Calculated properties

As1 Ge2 Ni9 (P4/mmm) was studied in r2SCAN, where its width of hyperbolic range equals 0.00 eV and its mean interband ε2 from 800 to 2500 nm equals 49.

Al3 Hf2 Nb2 (P6/mmm) was studied in r2SCAN, where its reflectance (450 nm) equals 56 %, its reflectance (550 nm) equals 63 %, its reflectance (633 nm) equals 62 % and its reflectance (650 nm) equals 62 %.

Ni1 Pd1 Te2 (P-1) was studied in HSE06, where its theoretical band gap equals 0.00 eV.

Within r2SCAN, Ga4 Mn1 (Im-3m) is found to have a mean Bader basin volume (Mn) of 12.4 Å³ and a mean Bader basin volume (Ga) of 18.5 Å³.

Within r2SCAN, Eu2 Mg1 O6 W1 (I4/m) is found to have a theoretical least direct gap of 0.25 eV and a theoretical band gap with spin-orbit coupling of 0.00 eV.

Within r2SCAN, Chevrel phase InMo6Se8 (R-3) is found to have an elastic constant (C15) of -3.2 GPa.

Al2 La1 Pd1 (Cmcm) was studied in r2SCAN, where its formation energy equals -0.76 eV/atom.

Within r2SCAN, VZn2 (I4/mmm) is found to have a states at the Fermi level per eV per atom of its element (V 3d) of 0.60 and a states at the Fermi level per eV per atom of its element (Zn 3d) of 0.006.